compound; symmetry; case; method; remark; result
gaseous MoH2Cl2; -; name: dichlorodihydridomolybdenum; ωB97M-V//ωB97X-D3(BJ); -; "Mo 4d contribution to the orbital from which the electron is removed in vertical ionisation 71 %; Cl 3p contribution to the orbital from which the electron is removed in vertical ionisation 26 %; root-mean-square radius of the orbital emptied on vertical ionisation 1.5 Å"
yttrium- and titanium-doped Pca2_1 HfO2 with the two dopants on 6.25% and 3.12% of the cation sites respectively and 1.56% of the O sites vacant for charge compensation; -; zero external stress, one special quasi-random Hf29Y2TiO63 cell, domain-wall-free switching with interchange of the spacer and polar layers; PBEsol; not checked against measurements; "energy difference between the reversed and initial states at fixed dopant positions 8.7 meV per formula unit; c-axis spontaneous polarization, half the polarization change on switching 50.0 μC cm⁻²"
gas-phase reaction SbH2(NH2) → SbH + NH3; -; -; transition-state theory on ωB97M(2)//PBE0-D3(BJ); "not checked against measurements; the products need a change of spin"; "log10 k∞ (s⁻¹) at 200 °C -8.1; log10 k∞ (s⁻¹) at 300 °C -4.4; log10 k∞ (s⁻¹) at 400 °C -1.7"
bare Ru(0001); -; "reaction [C5H9O2]* + Hf(NMe2)4 → NMe2* + [C5H9O2]Hf(NMe2)3* (Hf(NMe2)4 = tetrakis(dimethylamido)hafnium) at a full inhibitor layer of pivalic acid (bound by tBuCOOH → C5H9O2* + ½ H2; 3.8 per nm²), 1.57 nm² cell"; rev-vdW-DF2//r2SCAN+rVV10; "not checked against measurements; a chelated product may be lower; a product has no bond to the surface, and might desorb"; adsorbed-product state energy with respect to the isolated reactants -0.48 eV
clean MgO(100); -; reaction Mg* + Hacnac(g) → Mg(acnac)* + H* (on O) (acnac = 4-iminopent-2-en-2-olate) at a top Mg atom (originally bonded to 5 O), simulation cell with a 1.41 nm² cross-section parallel to the surface; HSE06-D3(BJ)//r2SCAN+rVV10; not checked against measurements; reaction energy of the ligand's uptake -1.16 eV
gaseous TeCl(OSiMe3); -; -; PBE0-D3(BJ); -; "permanent electric dipole moment 2.10 D; energy of the highest-lying occupied molecular orbital -6.16 eV; calculated HOMO/LUMO gap, ΔEH-L 4.01 eV; zero-point vibrational energy 304.9 kJ/mol; S°(298 K) 459 J/(mol K); ω of the strongest IR band (harmonic) 887 cm^-1"
protolytic ligand substitution of MoCl5(g) with CH3CH(CH3)OH(g) that produces Mo(CH3CH(CH3)O)Cl4(g) and releases HCl(g); -; -; ωB97X-D3(BJ); -; "reaction entropy change ΔS at 298 K and a pressure of 1 bar -28.8 J/(mol K); change in zero-point energy on reaction -10.7 kJ/mol"
Ca,Nb-codoped polar orthorhombic ZrO2 (Pca2₁) with 3.12% Ca and 6.25% Nb on the cation sites; -; 0 GPa, Zr29Nb2CaO64 quasirandom supercell, single configuration, single domain, 1-axis on the long axis, 3-axis on the polarization vector as defined from cubic fluorite; HSE06; not checked against measurements; "C11 326 GPa; C22 388 GPa; C33 383 GPa; C23 125 GPa; C13 91 GPa; C12 122 GPa"
polar Pca2₁ Hf0.5Zr0.5O2 containing Ga on 6.25% of cation sites together with compensating O-site vacancies on 1.56% of O sites; -; 0 GPa, Hf15Zr15Ga2O63 quasirandom supercell, single configuration, single domain, 1-axis on the long axis, 3-axis on the polarization vector as defined from cubic fluorite; LDA; not checked against measurements; "d33 -2.0 pm/V; d31 -0.3 pm/V; d32 -2.9 pm/V; d15 -1.5 pm/V; d24 14.1 pm/V; d33,f piezo coefficient of a clamped thin film (c-axis direction) -3.18 pm/V"
IGZO (InGaZnO4); P2/m, monoclinic; Ag_Ga, Ga and Zn ordered in rows, charge -1, spin 1/2, about Cs symmetry, nucleus: O with 1 Ga at 1.82 Å, 2 Zn at 1.92 to 2.13 Å and 1 Ag at 2.22 Å, 2.22 Å from the atom with the most spin, mean of 2 alike; PBEsol on HSE06 geometries; -; "¹⁷O A_iso -25.5 MHz; uniaxial hyperfine constant b of the oxygen-17 nucleus (A∥ = a + 2b) -11.7 MHz; N↑ − N↓ in the atom's Voronoi cell 0.072 electrons"
SiMe3F adsorbed on bare Co(0001); -; coverage 1.19 per nm², intact; r2SCAN+rVV10; at best metastable, as a reacted form is lower in r2SCAN+rVV10; "d_min(F_ads-Co_surf) 2.31 Å; largest-magnitude change in Si-F bond length on adsorption (signed) 0.029 Å"
an adlayer of atomic Si on Si/Ti-terminated Ti5Si3(0001); -; 1.44 nm² cell; optB88-vdW//rev-vdW-DF2; "not checked against measurements; its magnetic state may differ from rev-vdW-DF2's; the program warned about an electronic state"; "mean formation energy per adsorbate at 2.1 per nm², against SiH4(g) and H2(g) -0.34 eV; mean formation energy per adsorbate at 4.2 per nm², against SiH4(g) and H2(g) -0.27 eV; mean formation energy per adsorbate at 6.3 per nm², against SiH4(g) and H2(g) -0.26 eV; mean formation energy per adsorbate at 16.7 per nm², against SiH4(g) and H2(g) -0.26 eV"
zirconium nickel silicide (Zr2Ni3Si4); Cmce, orthorhombic; r²SCAN geometry, a < c < b setting; LAK + Boltzmann transport with a constant mean free path; "the same calculation in r2SCAN missed its lab check; so anisotropic that a polycrystal's value can lie far from the mean"; "effective carrier density derived from the magnitude of the averaged Hall coefficient at 295 K 1.87 ×10²² cm⁻³; μH/λ at 295 K (mean free path λ in nm) 1.59 cm²/Vs"
amorphous Ga2O3 (a-Ga2O3); -; "O atom (bonded to 3 Ga; 3.57 Å from the defect) at an O vacancy holding one H (charge -1; as H on metal; the missing O was bonded to 3 Ga; nearest metals Ga at 1.1 Å, Ga at 1.6 Å, Ga at 2.5 Å, Ga at 3.1 Å and Ga at 3.4 Å)"; HSE06 on r2SCAN geometries; "such values missed their lab check; a learned potential made the glass; metals trap two of the electrons, and in HSE06 such forms are almost never as stable as charge +1"; C_Q (e²qQ/h) of ¹⁷O 6.29 MHz
NH* on Co/Si-terminated CoSi2(110); -; 1.21 nm² of surface per periodic cell; rev-vdW-DF2; "the surface itself rearranges; a structure isn't fully relaxed; may be far too high, as forms that rebuild the surface were set aside"; "work function Φ at 14.8 nm⁻² 2.60 eV; mean Bader partial charge summed over each adsorbate, at 14.8 adsorbates per square nanometer -1.46 e"
C_Si at the coincidence interface of B20 CoSi(001) with O-terminated α-quartz SiO2(0001); -; Γ = 1/1.54 atoms/nm², 8:7 interface supercell, twisted by 0°, SiO2 lattice strained 2.9% and 1.8%; PBEsol; "not checked against measurements; an idealized interface, with no sites tried inside the SiO2; the partner has distorted; the host has moments that may be an artifact; the interface was relaxed in a higher electronic state; the solute relaxes over 1 Å off that site"; solute binding energy at the most stable site relative to a substitutional site in bulk CoSi, negative if bound -1.56 eV